Computed values

DFT-HSE06 gives S substituting for Se in CsCuZnSe2 in Cmme (25% S) a calculated largest spacing between adjacent energy levels near the Fermi level of 3.126 eV and a calculated energy gap between occupied and unoccupied states of 3.126 eV.
DD-r²SCANH gives Br substituting for Cl in Tl2ReCl6 in Fm-3m (1 in 24) (remark: not the ground state) a calculated largest spacing between adjacent energy levels near the Fermi level of 3.046 eV, a calculated energy gap between occupied and unoccupied states of 3.046 eV, a M_tot per cell of 10 μ_B and a largest local spin magnetic moment μ_spin of 2.699 μ_B.
DFT-r2SCAN predicts that a neutral V_O center (next to 3 Cd and 1 Sn) in ordered Cd2Sn0.5Ge0.5O4 in #12 (simulation box of 28 atoms) has a calculated largest spacing between adjacent energy levels near the Fermi level of 0.555 eV and a calculated energy gap between occupied and unoccupied states of 0.555 eV.
DD-RSH-CAM gives In substituting for Ge in PbGeP2O8 in C2/c (1 in 4) a calculated largest spacing between adjacent energy levels near the Fermi level of 5.800 eV, a calculated energy gap between occupied and unoccupied states of 1.408 eV, a M_tot per cell of 1 μ_B and a largest local spin magnetic moment μ_spin of 0.213 μ_B.